Calculated properties

Task: estimate the transition-state theory on r2SCAN+rVV10 (no better than guessing on published processes) result for the initial uptake of (2,4-dimethylpentadienyl)(ethylcyclopentadienyl)ruthenium after the inhibitor butylphosphonic acid (100 Pa; a full layer wherever it stays) on Ru(0001) (bare) versus SiOCH, represented by methylated amorphous SiO₂ with 2.8 Si–CH₃ and 1.4 OH per nm² (at 10 Pa precursor) (remark: this method missed its lab check on sticking probabilities; first steps on ideal surfaces, not a film's selectivity; one patch of a glass that a learned potential made; the slab may have a lower form; this approach missed its lab check on selectivity; uptake on Ru(0001) may be too low; uptake on SiOCH is rough).
Answer: log10 of the relative uptake rate on Ru(0001) versus SiOCH at 150 °C -67.3 and log10 of the relative uptake rate on Ru(0001) versus SiOCH at 250 °C -54.4